DFT results

A (100) slab of PdGaAl (No. 107) (6.7 Å thick layer) was studied in SevenNet-l3i5 (machine-learned potential), where its surface energy equals 1.0 J m⁻².
Within r2SCAN meta-GGA, a (100) slab of TaNb6 (No. 139) (8.2 Å thick layer) is found to have a surface energy of 2.5 J m⁻².
A (100) slab of Sr4PbSe5 (No. 87) (19.6 Å thick layer) was studied in GGA-PBEsol, where its surface energy equals 0.5 J m⁻².
The (001) surface of IrBiSe (P213) (6.3 Å film) was studied in r2SCAN+D3(BJ)-ATM, where its surface energy equals 1.1 J m⁻².
A (11-20) slab of AlB2-type CrB2 (5.9 Å thick layer) was studied in PET-OMat-S (machine-learned potential), where its surface energy equals 2.6 J m⁻².
The (11-20) surface of Sc4Au2CuGa (R-3m) (4.7 Å film) was studied in PET-OMat-S (machine-learned potential), where its surface energy equals 1.1 J m⁻².
Within GGA-PBEsol, a (110) slab of HfAuCuZn (No. 216) (8.9 Å thick layer) is found to have a surface energy of 1.7 J m⁻².
Within GGA-PBEsol, a (100) slab of Cu8Al (No. 139) (7.6 Å thick layer) is found to have a surface energy of 1.9 J m⁻².
The (100) surface of InGaWO6 (P-421m) (4.7 Å film) was studied in PET-OMat-S (machine-learned potential), where its surface energy equals 0.9 J m⁻².
Within GGA-PBEsol, the (100) surface of Sr2Pd2Ga (Fdd2) (10.1 Å film) is found to have a surface energy of 0.9 J m⁻².
Within AM05, a (101) slab of Nb2Pd (No. 140) (6.0 Å thick layer) (remark: doubtful: it includes the strain energy of another functional's geometry) is found to have a surface energy of 2.4 J m⁻².
Within DFT-LDA, a (0001) slab of HfGe2 (No. 180) (21.0 Å thick layer) (remark: doubtful: it includes the strain energy of another functional's geometry) is found to have a surface energy of 1.8 J m⁻².
A (101) slab of ThCr2Si2-type NdCo2P2 (7.1 Å thick layer) was studied in GGA-PBEsol, where its surface energy equals 1.4 J m⁻².
A (11-20) slab of BaCo2F6 (No. 162) (8.0 Å thick layer) was studied in GGA-PBEsol, where its surface energy equals 0.5 J m⁻².
A (110) slab of TiPdCuIn (No. 216) (6.7 Å thick layer) was studied in MACE-MPA-0 (machine-learned potential), where its surface energy equals 1.2 J m⁻².
Within HISS, a (11-20) slab of Sc2Au4ZnGa (No. 166) (6.9 Å thick layer) (remark: doubtful: it includes the strain energy of another functional's geometry) is found to have a surface energy of 1.1 J m⁻².
A (10-11) slab of Li6UO6 (No. 166) (15.5 Å thick layer) was studied in r2SCAN+SOC, where its surface energy equals 0.5 J m⁻².
A (101) slab of Hf5Te4 (No. 87) (7.0 Å thick layer) was studied in r2SCAN+D3(BJ), where its surface energy equals 1.4 J m⁻².
A (11-20) slab of Hf4C2AsS (No. 187) (6.7 Å thick layer) was studied in HSE06 hybrid DFT (remark: doubtful: it includes the strain energy of another functional's geometry), where its surface energy equals 2.4 J m⁻².
A (10-10) slab of WTiC2 (No. 157) (14.8 Å thick layer) was studied in DFT-LDA (remark: doubtful: it includes the strain energy of another functional's geometry), where its surface energy equals 1.9 J m⁻².
Within r2SCAN meta-GGA, a (010) slab of Ca2Mn2P2N (No. 12) (3.7 Å thick layer) is found to have a surface energy of 1.5 J m⁻².
Within vdW-DF2, a (101) slab of TiAu2 (No. 139) (6.3 Å thick layer) (remark: doubtful: it includes the strain energy of another functional's geometry) is found to have a surface energy of 1.4 J m⁻².
A (100) slab of InGaNSb (No. 31) (7.6 Å thick layer) was studied in r2SCAN+SOC, where its surface energy equals 0.3 J m⁻².
A (100) slab of HfTi2Ga2 (No. 127) (14.4 Å thick layer) was studied in WC (remark: doubtful: it includes the strain energy of another functional's geometry), where its surface energy equals 2.2 J m⁻².
A (100) slab of YFeF6 (No. 12) (7.9 Å thick layer) was studied in GGA-PBEsol, where its surface energy equals 0.9 J m⁻².
Within TPSS, a (100) slab of PtGeTe (No. 29) (12.5 Å thick layer) (remark: doubtful: it includes the strain energy of another functional's geometry) is found to have a surface energy of 0.9 J m⁻².
A (001) slab of AuCuIn (No. 139) (20.4 Å thick layer) was studied in vdW-DF-cx (remark: doubtful: it includes the strain energy of another functional's geometry), where its surface energy equals 1.0 J m⁻².
Within HSE06 hybrid DFT, a (101) slab of Pd4NiIn5 (No. 123) (12.6 Å thick layer) (remark: doubtful: it includes the strain energy of another functional's geometry) is found to have a surface energy of 1.3 J m⁻².
Within vdW-DF2, a (0001) slab of Mg3ZnAl3 (No. 176) (11.7 Å thick layer) (remark: doubtful: it includes the strain energy of another functional's geometry) is found to have a surface energy of 0.4 J m⁻².
Within PET-MAD-S 1.6 (machine-learned potential), a (010) slab of Pb6S2SeTe3 (No. 12) (19.7 Å thick layer) is found to have a surface energy of 0.4 J m⁻².
Within GGA-PBEsol, the (100) surface of YPdAs (Pnma) (10.4 Å film) is found to have a surface energy of 1.5 J m⁻².
A (100) slab of Mg2Ru2Sn (No. 127) (13.2 Å thick layer) was studied in SG4 (remark: doubtful: it includes the strain energy of another functional's geometry), where its surface energy equals 1.7 J m⁻².